Relaxed structures from a DFT study of these cases:
- an N dangling bond (backed by two Si) with Se in place of the N near the interface of nitrided SiO2 on Si0.75Ge0.25(110) strained to Si
- an N dangling bond (backed by two Si) near the interface of nitrided SiO2 on Si0.75Ge0.25(110) strained to Si

They can include metastable forms and reference structures, such as a clean host or a free molecule. Learned potentials proposed many of the starting structures, and made any amorphous part.

A periodic cell (Ge24H3N7O68SeSi131, charge -2), relaxed in r2SCAN:
234
Lattice="10.8886 0 0 0 11.5491 0 -0.7137 -0.4219 31.6983" pbc="T T T"
Si 1.315 7.764 0.577
Si 2.436 5.634 0.685
Si 7.75 1.731 0.782
Si 6.757 7.462 0.945
Si 2.852 9.48 0.901
Si 6.553 11.293 0.94
Si 8.112 5.54 1.02
Si 1.022 3.767 1.054
Si 7.995 9.451 1.073
Si 1.269 11.284 1.118
Si 6.66 3.73 1.2
Si 2.31 1.831 1.279
Si 9.307 1.746 2.698
Si 3.747 5.678 2.742
Ge -0.052 7.605 2.692
Si 9.402 5.688 2.928
Ge 5.308 7.489 2.859
Si 3.975 9.46 2.912
Si 9.36 9.478 2.941
Si 5.231 11.394 2.876
Si 3.841 1.735 3.019
Ge 5.14 3.736 2.986
Si 10.616 3.708 2.965
Si 10.702 11.379 2.956
Si 7.958 1.793 4.681
Si 1.157 3.722 4.827
Si 2.515 5.64 4.758
Si 8.001 5.662 4.828
Si 1.164 7.542 4.784
Ge 2.542 9.471 4.832
Si 6.597 11.442 4.788
Si 6.629 3.74 4.857
Si 6.59 7.512 4.865
Ge 7.959 9.464 4.865
Si 1.113 11.393 4.89
Ge 2.497 1.764 4.951
Ge 9.285 1.762 6.691
Si 3.903 5.634 6.683
Si 9.335 5.678 6.749
Si 10.69 7.579 6.719
Si 5.296 3.749 6.784
Ge 10.699 3.736 6.782
Si 5.237 7.555 6.772
Si 3.924 9.495 6.796
Si 9.322 9.472 6.832
Si 5.302 11.392 6.774
Si 10.662 11.372 6.791
Ge 3.942 1.797 6.887
Si 7.956 1.77 8.696
Si 1.156 3.701 8.745
Si 6.612 3.697 8.709
Ge 2.519 5.652 8.655
Ge 7.96 5.66 8.703
Si 1.14 7.613 8.665
Si 6.568 7.606 8.714
Si 2.552 9.482 8.698
Si 7.979 9.485 8.743
Ge 1.153 11.417 8.732
Si 6.619 11.394 8.715
Si 2.528 1.812 8.8
Si 9.311 1.778 10.634
Ge 5.228 3.717 10.65
Si 3.892 5.682 10.609
Si -0.167 7.619 10.633
Si 5.233 7.581 10.64
Si 3.851 9.461 10.645
Si -0.223 -0.136 10.679
Si 3.842 1.788 10.727
Si -0.19 3.668 10.656
Ge 9.382 5.656 10.683
Si 9.33 9.498 10.654
Ge 5.23 11.402 10.677
Si 7.941 1.781 12.545
Ge 2.485 5.659 12.528
Si 1.162 -0.143 12.586
Si 1.145 3.672 12.581
Si 6.588 3.678 12.597
Ge 7.931 5.651 12.638
Si 1.114 7.616 12.598
Si 6.542 7.586 12.578
Si 2.523 9.494 12.595
Ge 7.957 9.498 12.64
Si 6.574 -0.1 12.67
Si 2.52 1.762 12.671
Ge 9.279 1.787 14.509
Si 5.218 3.646 14.484
Si -0.248 3.727 14.456
Ge 3.921 5.639 14.488
Si -0.24 7.59 14.529
Si 5.24 7.634 14.507
Si 3.884 9.546 14.524
Ge -0.184 -0.173 14.553
Si 3.859 1.744 14.632
Si 9.333 5.655 14.562
Si 9.289 9.485 14.633
Si 5.285 -0.138 14.657
Si 1.088 3.705 16.344
Si 6.516 3.665 16.404
Si 2.47 5.577 16.36
Ge 1.255 7.605 16.401
Si 6.645 7.651 16.389
Si 2.405 1.795 16.521
Ge 7.911 1.761 16.535
Ge 7.877 5.624 16.483
Si 2.577 9.578 16.458
Si 1.091 -0.154 16.563
Si 8.043 9.508 16.632
Si 6.55 -0.219 16.691
Si 3.897 5.623 18.155
Si 5.214 7.535 18.174
Si 5.182 3.693 18.303
Si -0.191 3.775 18.277
Si 9.385 5.692 18.299
Si -0.061 7.497 18.338
Si 9.321 1.867 18.446
Si 3.801 9.367 18.445
Si -0.275 -0.079 18.516
Si 3.713 1.764 18.459
Si 5.062 -0.117 18.57
Si 9.443 9.384 18.582
O 0.926 4.004 19.497
O 6.291 3.978 19.537
O 3.171 5.846 19.623
O 6.022 7.362 19.605
O 2.708 8.899 19.616
H 8.481 1.926 19.677
O 0.688 0.22 19.826
O 9.012 5.921 19.925
N 0.599 7.081 19.953
O 8.596 9.045 19.976
O 5.592 0.399 20.116
N 3.121 1.41 20.138
Si 1.793 8.077 20.688
Si 1.605 1.064 20.841
Si 10.243 6.337 20.935
Si 4.577 1.282 21.071
Si 1.014 3.933 21.116
Si 5.953 4.035 21.125
Si 3.406 5.697 21.215
Si 5.909 7.128 21.19
O 4.917 2.837 21.379
O 0.836 2.365 21.467
N 5.154 5.56 21.523
Si 8.529 8.469 21.49
O 1.048 9.263 21.526
O 2.478 4.436 21.649
O 7.385 7.354 21.749
N -0.254 4.889 21.808
O 7.289 3.581 21.948
N 2.76 7.179 21.855
O 9.81 7.565 21.915
O 5.087 8.339 21.904
O 1.874 0.166 22.149
O 8.337 9.771 22.41
O 8.227 0.924 22.533
O 4.629 0.641 22.554
Si 1.648 10.225 22.669
Si 3.772 8.188 22.833
Si 7.779 2.436 23.014
O 3.077 9.612 23.107
Si 8.06 11.042 23.337
Si 9.972 4.531 23.369
O 9.15 3.118 23.587
O 8.914 5.677 23.8
Si 5.505 0.714 23.913
O 0.64 10.271 23.9
O 6.546 11.012 23.928
O 6.463 2.074 23.965
O 0.414 4.549 24.306
O 4.198 7.654 24.293
O 6.728 6.996 24.617
O 9.076 10.931 24.581
O 4.444 0.558 25.129
Si 8.089 6.238 25.075
Si -0.325 10.616 25.116
Si 5.317 7.235 25.369
Si 0.916 5.232 25.676
O 0.721 6.859 25.698
O 8.99 7.355 25.803
O 0.17 0.406 25.896
O 2.447 4.78 25.966
H 7.757 5.135 25.986
O 4.851 5.84 25.976
O -0.266 9.342 26.124
Si -0.465 7.756 26.401
Si 4.046 0.029 26.61
O 5.469 8.26 26.604
O -0.141 4.69 26.775
Si 3.849 4.928 26.804
O 2.723 10.627 26.777
O 4.737 3.571 26.983
O 5.316 10.788 27.194
Si -0.267 0.723 27.426
O 9.133 0.078 27.55
O 3.78 1.299 27.563
Si 5.784 9.349 27.744
O -0.336 2.284 27.782
O 7.383 9.528 27.918
O -0.512 7.461 27.991
Si -0.037 3.83 28.127
Si 4.676 2.481 28.186
O 3.492 5.606 28.237
Si 1.996 10.458 28.249
O 0.818 0.005 28.392
O 1.446 8.98 28.565
Si 8.373 10.629 28.566
O 1.459 3.987 28.688
O 5.984 1.889 28.924
O 9.835 4.48 29.2
Si 0.523 7.791 29.194
O 5.032 8.969 29.151
O 3.892 3.311 29.299
Si 2.338 5.202 29.322
O 9.53 9.788 29.298
O 3.151 10.715 29.347
O 1.452 6.521 29.441
O 7.578 -0.006 29.625
O 8.247 2.624 29.802
Si 7.124 1.492 30.057
Si 4.117 9.785 30.251
Si 9.124 3.792 30.479
N -0.144 8.018 30.775
Si 9.71 9.385 30.846
Si 3.667 3.401 30.889
N 2.702 4.807 30.967
Se 2.847 1.361 31.112
O 5.092 10.68 31.165
O 8.274 4.888 31.309
O 3.156 8.936 31.258
O -0.649 3.103 31.421
H 5.206 7.028 31.409
O 8.264 9.029 31.441
O 5.114 3.653 31.512
O -0.512 10.681 31.556

A periodic cell (Ge24H3N7O68SeSi131), relaxed in r2SCAN:
234
Lattice="10.8886 0 0 0 11.5491 0 -0.7137 -0.4219 31.6983" pbc="T T T"
Si 1.322 7.768 0.564
Si 2.44 5.641 0.676
Si 7.745 1.742 0.793
Si 6.741 7.465 0.939
Si 2.849 9.49 0.896
Si 6.554 11.302 0.938
Si 8.099 5.549 1.01
Si 1.021 3.777 1.051
Si 7.983 9.448 1.068
Si 1.262 11.293 1.115
Si 6.652 3.737 1.206
Si 2.302 1.838 1.272
Si 9.309 1.751 2.687
Si 3.741 5.685 2.74
Ge -0.058 7.607 2.681
Si 9.389 5.694 2.921
Ge 5.303 7.491 2.861
Si 3.973 9.465 2.914
Si 9.348 9.475 2.949
Si 5.229 11.403 2.882
Si 3.836 1.742 3.012
Ge 5.135 3.745 2.995
Si 10.613 3.721 2.96
Si 10.698 11.378 2.96
Si 7.951 1.785 4.668
Si 2.502 5.646 4.747
Si 1.152 3.725 4.821
Si 7.994 5.661 4.826
Si 1.162 7.557 4.769
Ge 2.538 9.482 4.827
Si 6.588 11.438 4.797
Ge 2.49 1.77 4.942
Si 6.631 3.735 4.853
Si 6.589 7.513 4.867
Ge 7.948 9.468 4.87
Si 1.11 11.394 4.895
Ge 9.28 1.768 6.686
Si 3.887 5.63 6.681
Si 9.33 5.677 6.749
Si 10.687 7.582 6.717
Si 5.291 3.742 6.779
Ge 10.698 3.736 6.777
Si 5.23 7.556 6.773
Si 3.91 9.493 6.786
Si 9.311 9.473 6.824
Si 5.289 11.393 6.778
Si 10.658 11.377 6.791
Ge 3.922 1.793 6.883
Si 7.945 1.781 8.687
Si 1.153 3.692 8.741
Si 6.603 3.7 8.706
Ge 2.517 5.641 8.653
Ge 7.958 5.655 8.697
Si 1.143 7.593 8.661
Si 6.569 7.59 8.713
Si 2.539 9.473 8.7
Si 7.962 9.483 8.748
Ge 1.147 11.411 8.736
Si 6.616 11.403 8.719
Si 2.517 1.806 8.802
Si 9.302 1.779 10.622
Si 3.878 5.676 10.607
Si -0.173 7.618 10.631
Si 5.229 7.579 10.639
Si -0.228 -0.134 10.687
Si 3.834 1.792 10.728
Si -0.193 3.67 10.655
Ge 5.228 3.72 10.653
Ge 9.367 5.651 10.675
Si 3.843 9.46 10.653
Si 9.318 9.495 10.671
Ge 5.222 11.405 10.685
Si 7.937 1.78 12.545
Ge 2.478 5.659 12.532
Si 1.161 -0.138 12.586
Si 1.138 3.677 12.583
Si 6.591 3.679 12.6
Ge 7.93 5.652 12.645
Si 1.116 7.619 12.595
Si 6.546 7.586 12.578
Si 2.518 9.503 12.594
Ge 7.956 9.497 12.648
Si 6.577 -0.108 12.668
Si 2.516 1.77 12.673
Ge 9.275 1.787 14.511
Si -0.251 3.732 14.465
Si 5.218 3.656 14.49
Ge 3.916 5.643 14.49
Si -0.23 7.586 14.538
Si 5.242 7.634 14.509
Si 3.889 9.548 14.515
Ge -0.181 -0.164 14.554
Si 3.85 1.754 14.634
Si 9.327 5.657 14.577
Si 9.305 9.483 14.629
Si 5.277 -0.126 14.652
Si 1.087 3.715 16.351
Si 6.514 3.68 16.407
Si 2.478 5.584 16.363
Ge 1.261 7.611 16.406
Si 6.649 7.662 16.384
Si 2.407 1.806 16.527
Ge 7.915 1.782 16.534
Ge 7.879 5.635 16.496
Si 2.584 9.581 16.453
Si 1.1 -0.147 16.562
Si 8.053 9.516 16.629
Si 6.567 -0.2 16.681
Si 3.907 5.63 18.161
Si 5.222 7.543 18.179
Si 5.192 3.703 18.313
Si -0.186 3.787 18.289
Si 9.389 5.702 18.311
Si -0.056 7.506 18.347
Si 9.328 1.874 18.445
Si -0.266 -0.069 18.525
Si 3.719 1.776 18.468
Si 3.806 9.371 18.453
Si 5.061 -0.107 18.576
Si 9.453 9.392 18.593
O 0.933 4.016 19.497
O 6.309 3.987 19.53
O 3.173 5.856 19.616
O 6.051 7.367 19.591
O 2.695 8.91 19.595
H 8.472 1.927 19.663
O 0.705 0.24 19.816
O 9.018 5.935 19.927
N 0.605 7.094 19.951
O 8.597 9.057 19.969
O 5.607 0.415 20.1
N 3.133 1.414 20.136
Si 1.798 8.092 20.693
Si 1.616 1.077 20.849
Si 10.249 6.35 20.944
Si 4.593 1.294 21.072
Si 1.023 3.948 21.122
Si 5.969 4.047 21.125
Si 3.416 5.711 21.213
Si 5.923 7.141 21.182
O 4.926 2.851 21.36
O 0.844 2.378 21.46
N 5.165 5.574 21.507
Si 8.535 8.488 21.495
O 1.058 9.283 21.523
O 2.491 4.448 21.642
O 7.396 7.369 21.745
N -0.245 4.904 21.809
N 2.772 7.194 21.845
O 7.301 3.589 21.944
O 9.82 7.587 21.909
O 5.091 8.355 21.873
O 1.883 0.178 22.15
O 8.346 9.795 22.398
O 4.65 0.648 22.546
O 8.243 0.94 22.54
Si 1.66 10.237 22.676
Si 3.79 8.204 22.826
Si 7.791 2.45 23.022
O 3.094 9.627 23.096
Si 8.074 11.057 23.343
Si 9.983 4.547 23.378
O 9.16 3.137 23.591
O 8.93 5.699 23.801
Si 5.518 0.725 23.915
O 0.657 10.28 23.909
O 6.559 11.025 23.931
O 6.469 2.089 23.963
O 0.432 4.563 24.302
O 4.223 7.665 24.277
O 6.746 7.014 24.624
O 9.09 10.929 24.584
O 4.449 0.564 25.122
Si 8.106 6.253 25.082
Si -0.311 10.624 25.125
Si 5.331 7.248 25.368
Si 0.934 5.242 25.677
O 0.743 6.868 25.701
O 9.009 7.367 25.811
O 0.174 0.419 25.901
O 2.46 4.78 25.977
H 7.775 5.144 25.987
O 4.858 5.854 25.973
O -0.246 9.353 26.137
Si -0.445 7.764 26.404
Si 4.051 0.04 26.604
O 5.466 8.273 26.606
O -0.133 4.701 26.771
Si 3.865 4.939 26.807
O 2.726 10.641 26.778
O 4.765 3.589 26.997
O 5.318 10.802 27.198
Si -0.263 0.739 27.43
O 9.136 0.095 27.561
O 3.79 1.313 27.556
Si 5.785 9.362 27.742
O -0.333 2.299 27.794
O 7.384 9.541 27.923
O -0.488 7.462 27.995
Si -0.034 3.847 28.124
Si 4.684 2.489 28.186
O 3.505 5.616 28.243
Si 1.999 10.477 28.248
O 0.819 0.02 28.399
O 1.456 9.001 28.586
Si 8.378 10.637 28.566
O 1.455 4.012 28.701
O 5.977 1.888 28.955
O 9.836 4.499 29.201
Si 0.539 7.803 29.196
O 5.04 8.988 29.16
O 3.886 3.309 29.299
Si 2.349 5.22 29.322
O 9.53 9.789 29.301
O 3.154 10.737 29.349
O 1.48 6.548 29.478
O 7.595 -0.004 29.647
O 8.247 2.638 29.811
Si 7.138 1.495 30.054
Si 4.121 9.808 30.246
Si 9.125 3.811 30.473
N -0.141 8.027 30.782
Si 9.707 9.387 30.845
Si 3.656 3.396 30.882
N 2.709 4.812 30.973
Se 2.81 1.363 31.096
O 5.087 10.709 31.172
O 8.271 4.902 31.314
O 3.167 8.966 31.274
O -0.658 3.122 31.431
H 5.172 7.039 31.418
O 5.1 3.626 31.522
O 8.271 9.021 31.459
O -0.533 10.685 31.573

A periodic cell (Ge24H3N7O68SeSi131), relaxed in HSE06:
234
Lattice="10.8886 0 0 0 11.5491 0 -0.7137 -0.4219 31.6983" pbc="T T T"
Si 1.329 7.771 0.576
Si 2.445 5.644 0.698
Si 7.71 1.749 0.799
Si 2.852 9.491 0.906
Si 1.024 3.788 1.038
Si 8.116 5.564 1.026
Si 6.761 7.478 0.963
Si 6.549 11.294 0.956
Si 7.999 9.457 1.105
Si 1.275 11.3 1.104
Si 6.649 3.771 1.178
Si 2.304 1.849 1.282
Si 9.298 1.754 2.678
Ge -0.043 7.611 2.694
Si 3.74 5.693 2.752
Si 9.412 5.694 2.929
Ge 5.307 7.495 2.871
Si 3.975 9.468 2.924
Si 5.21 11.416 2.889
Si 3.805 1.749 3.048
Ge 5.122 3.744 2.971
Si 10.622 3.71 2.955
Si 9.371 9.485 2.97
Si 10.711 11.396 2.954
Si 7.948 1.789 4.662
Si 1.154 3.727 4.824
Si 6.628 3.739 4.832
Si 2.503 5.648 4.755
Si 8 5.66 4.822
Si 1.169 7.559 4.782
Ge 2.538 9.49 4.834
Si 6.582 11.446 4.795
Si 6.598 7.515 4.872
Ge 7.949 9.478 4.876
Si 1.108 11.402 4.899
Ge 2.49 1.773 4.986
Ge 9.277 1.77 6.68
Si 3.894 5.631 6.68
Si 9.329 5.681 6.748
Si 10.685 7.585 6.719
Si 5.301 3.747 6.77
Ge 10.696 3.74 6.777
Si 5.236 7.558 6.773
Si 3.918 9.496 6.788
Si 9.31 9.476 6.831
Si 5.296 11.395 6.782
Si 10.655 11.378 6.791
Ge 3.935 1.797 6.909
Ge 2.52 5.644 8.648
Si 7.947 1.782 8.683
Si 1.155 3.693 8.74
Si 6.608 3.702 8.699
Ge 7.96 5.659 8.697
Si 1.144 7.596 8.658
Si 6.569 7.594 8.715
Si 2.544 9.472 8.697
Ge 1.151 11.412 8.733
Si 6.622 11.404 8.72
Si 2.519 1.809 8.816
Si 7.964 9.484 8.752
Si 9.305 1.779 10.614
Ge 5.229 3.721 10.647
Si 3.88 5.678 10.602
Si -0.167 7.621 10.628
Si 5.23 7.58 10.638
Si -0.225 -0.134 10.683
Si 3.835 1.793 10.736
Si -0.189 3.668 10.653
Ge 9.373 5.652 10.674
Si 3.843 9.457 10.651
Si 9.323 9.496 10.67
Ge 5.222 11.404 10.683
Si 7.94 1.778 12.533
Ge 2.478 5.659 12.526
Si 1.166 -0.14 12.58
Si 1.142 3.674 12.579
Si 6.595 3.676 12.592
Ge 7.933 5.65 12.642
Si 1.118 7.621 12.592
Si 6.547 7.585 12.573
Si 2.521 9.502 12.589
Ge 7.959 9.497 12.644
Si 6.58 -0.108 12.663
Si 2.518 1.769 12.676
Ge -0.177 -0.168 14.547
Ge 9.278 1.784 14.498
Si -0.246 3.73 14.459
Si 5.222 3.65 14.481
Ge 3.923 5.64 14.481
Si -0.228 7.583 14.532
Si 5.245 7.634 14.503
Si 3.893 9.547 14.505
Si 5.281 -0.129 14.645
Si 3.856 1.75 14.63
Si 9.333 5.654 14.572
Si 9.307 9.479 14.623
Si 1.095 3.709 16.343
Si 6.517 3.675 16.399
Si 2.482 5.577 16.352
Ge 1.267 7.607 16.396
Si 6.654 7.66 16.375
Si 2.587 9.58 16.44
Si 2.413 1.801 16.516
Ge 7.914 1.774 16.518
Ge 7.882 5.631 16.488
Si 1.107 -0.15 16.553
Si 8.056 9.512 16.621
Si 6.566 -0.208 16.671
Si 3.912 5.62 18.148
Si 5.219 7.537 18.163
Si 5.192 3.691 18.302
Si -0.183 3.78 18.276
Si 9.404 5.7 18.298
Si -0.047 7.504 18.342
Si 9.333 1.867 18.422
Si 3.805 9.363 18.438
Si -0.259 -0.071 18.512
Si 3.722 1.764 18.457
Si 5.058 -0.116 18.562
Si 9.459 9.389 18.579
O 0.917 4.001 19.497
O 6.306 3.971 19.517
H 8.482 1.917 19.642
O 3.178 5.847 19.601
O 6.037 7.366 19.577
O 2.7 8.902 19.581
O 0.698 0.247 19.808
O 9.037 5.921 19.913
N 0.612 7.092 19.944
O 8.605 9.057 19.953
O 5.602 0.399 20.084
N 3.136 1.398 20.119
Si 1.811 8.083 20.684
Si 1.622 1.068 20.839
Si 10.258 6.344 20.934
Si 4.594 1.28 21.056
Si 1.026 3.941 21.119
Si 5.965 4.031 21.109
Si 3.422 5.702 21.195
Si 5.923 7.13 21.165
O 4.92 2.84 21.335
O 0.865 2.372 21.46
N 5.169 5.561 21.486
Si 8.534 8.484 21.474
O 1.077 9.267 21.523
O 2.492 4.447 21.627
O 7.397 7.364 21.718
N -0.237 4.902 21.808
N 2.786 7.185 21.831
O 7.289 3.57 21.934
O 9.816 7.582 21.889
O 5.099 8.339 21.867
O 1.898 0.159 22.13
O 8.339 9.791 22.374
O 4.666 0.646 22.533
O 8.247 0.935 22.533
Si 1.677 10.225 22.671
Si 3.802 8.186 22.82
Si 7.79 2.441 23.013
O 3.105 9.606 23.095
Si 8.081 11.049 23.326
Si 9.991 4.538 23.375
O 9.155 3.136 23.574
O 8.952 5.691 23.821
Si 5.526 0.715 23.905
O 0.683 10.285 23.907
O 6.571 11.021 23.921
O 6.475 2.078 23.959
O 0.442 4.534 24.296
O 4.245 7.647 24.267
O 9.106 10.91 24.556
O 6.752 6.964 24.653
O 4.455 0.544 25.109
Si 8.113 6.208 25.107
Si -0.305 10.6 25.114
Si 5.333 7.225 25.374
Si 0.931 5.207 25.676
O 0.741 6.831 25.702
O 0.169 0.386 25.912
O 9.006 7.308 25.868
O 2.451 4.745 26.001
H 7.78 5.077 25.984
O 4.824 5.852 25.992
O -0.252 9.312 26.099
Si -0.437 7.733 26.409
Si 4.064 0.031 26.596
O 5.478 8.26 26.6
O -0.145 4.664 26.755
Si 3.85 4.926 26.832
O 2.738 10.645 26.81
O 4.773 3.598 27.042
O 5.326 10.785 27.179
Si -0.268 0.719 27.434
O 3.818 1.309 27.538
O 9.139 0.062 27.567
Si 5.775 9.348 27.738
O -0.35 2.28 27.794
O -0.441 7.464 28.004
O 7.365 9.533 27.957
Si -0.068 3.831 28.119
Si 4.674 2.482 28.211
O 3.481 5.586 28.269
Si 2.014 10.499 28.282
O 0.824 0.03 28.412
O 1.473 9.022 28.624
Si 8.369 10.627 28.582
O 1.401 4.022 28.732
O 5.96 1.899 28.998
O 4.994 8.975 29.134
O 9.781 4.492 29.167
Si 0.563 7.814 29.217
O 3.816 3.253 29.317
Si 2.323 5.205 29.346
O 9.512 9.774 29.321
O 3.156 10.772 29.396
O 1.501 6.56 29.519
O 7.601 0.011 29.648
O 8.23 2.644 29.852
Si 7.131 1.495 30.077
Si 4.117 9.794 30.25
Si 9.11 3.831 30.472
N -0.136 8.026 30.797
Si 3.711 3.428 30.906
Si 9.709 9.381 30.862
N 2.695 4.788 30.993
O 5.136 10.628 31.176
O 8.278 4.924 31.324
O 3.159 8.967 31.282
Se 3.157 1.339 31.378
O -0.643 3.166 31.411
H 5.208 7.063 31.432
O 5.177 3.755 31.462
O 8.284 9.024 31.498
O -0.521 10.682 31.573
